First-principles data

When ordered In₀.₆Ga₀.₄Bi (space group R3m) (on the lattice of In3Ga2Sb5) is calculated with HSE06, the calculated bandgap is 0.0 eV.
When Mg2HfTiAg8 (space group Immm) is calculated with LDA, the calculated bandgap is 0.0 eV.
When Cu₂HgTiSSe₃ (space group Cm) (+1.5% shear strain between [001] and [010]) is calculated with SevenNet-l3i5+D3(BJ) (machine-learned potential), the lowest ω_opt(Γ) (< 0 if imaginary) is 28.04 cm⁻¹.
When ordered Ba₁.₅Sr₁.₅Zn (space group Immm) is calculated with HSE06, the density of states within about 0.4 eV of the Fermi energy is 0.922 states/eV per atom, the Hill shear modulus is 9.75 GPa, the modulus of elasticity (Hill average) is 23.60 GPa, the maximum phonon frequency at Γ (simulation cell) is 103.6 cm⁻¹, the enthalpy of mixing ΔH_mix from the P4/mmm end members Sr₃Zn and Ba₃Zn is -2.220 meV per atom and the Voigt-Reuss-Hill Poisson ratio ν_VRH is 0.210.